crystal & space group & functional & result \\
\hline
CsTm(SeO3)Cl2 & P21/c & DFT-r2SCAN & energy separation ΔE to the next valence band 0.00 eV \\
hexagonal Au1 Ga2 Mg6 & P-62m & DFT-r2SCAN & interband ε2 at 3 eV 10; interband ε2 at 5 eV 2.1 \\
orthorhombic B7 Mo1 Sc3 & Cmcm & DFT-r2SCAN & perceptual lightness L* 73; a* coordinate in CIELAB color space 0.00; CIELAB b* 2; CIELAB chroma 2 \\
orthorhombic Au4 Ge4 La3 & Immm & DFT-r2SCAN & atomic volume 22.7 Å^3/atom \\
C14H18N2O & P-1 & r2SCAN+rVV10 & 11 component of the elastic stiffness tensor in Voigt notation 17.2 GPa; 12 component of the elastic stiffness tensor in Voigt notation 9.9 GPa; 13 component of the elastic stiffness tensor in Voigt notation 8.1 GPa; 22 component of the elastic stiffness tensor in Voigt notation 20.5 GPa; 23 component of the elastic stiffness tensor in Voigt notation 7.0 GPa; 33 component of the elastic stiffness tensor in Voigt notation 24.1 GPa \\
monoclinic Al1 Cs1 S3 & Cc & r2SCAN+rVV10 & electron effective mass m* 2.70 m_e \\
orthorhombic Ce2 Ge4 Ni1 Pd1 & Amm2 & DFT-r2SCAN & closest Ni–Ge contact distance 2.33 Å; closest Pd–Ge contact distance 2.45 Å; closest Ce–Ge contact distance 3.15 Å; closest Ce–Pd contact distance 3.27 Å \\
orthorhombic Al4 Ir1 Sr1 & Pmma & DFT-r2SCAN & DOS(EF) (with SOC) 0.29 per eV per atom \\
trigonal Ni1 O6 Sb2 & P321 & r2SCAN+U shifted to the HSE06 gap & calculated absorption threshold measured from the band-gap energy 0.73 eV; photon energy at which the direct absorption coefficient reaches 10 μm⁻¹ 4.33 eV; linear absorption coefficient (direct transitions, 589 nm) 0.12 per μm; ideal solar cell efficiency for a 0.5 μm thick absorber with direct absorption only 10.1 % \\
Hf6Zn5In & Immm & DFT-r2SCAN & density of states at the Fermi energy 0.52 per eV per atom \\
SrRh(BO3)2 & R-3 & DFT-HSE06 & calculated band gap 1.26 eV \\
Sr2BiInS5 & Cmc21 & r2SCAN+rVV10 & Bader volume averaged over Sr sites 18.9 Å³; Bader volume averaged over Bi sites 21.6 Å³; Bader volume averaged over In sites 17.6 Å³; Bader volume averaged over S sites 29.5 Å³ \\
orthorhombic Al3 Ba3 Zn8 & Immm & DFT-r2SCAN & Ba 5d PDOS at EF (states/eV/Ba atom) 0.95; Zn 3d PDOS at EF (states/eV/Zn atom) 0.008; Al 3p PDOS at EF (states/eV/Al atom) 0.34 \\
monoclinic Ni2 Pt1 Te6 & C2/m & r2SCAN+rVV10 & width of the hyperbolic region 0.00 eV; ⟨ε2^inter⟩ (800–2500 nm) 42 \\
tetragonal Ca2 Mg1 Pd5 Zn2 & P4/mbm & DFT-r2SCAN & reflectance (λ = 450 nm) 57 %; reflectance (λ = 550 nm) 54 %; reflectance (λ = 633 nm) 63 %; reflectance (λ = 650 nm) 64 % \\
tetragonal Al3 Ga4 Sr2 Zn1 & P-4m2 & DFT-r2SCAN & average net Bader charge per Sr atom 1.34 e; average net Bader charge per Zn atom -0.15 e; average net Bader charge per Ga atom -1.35 e; average net Bader charge per Al atom 0.96 e \\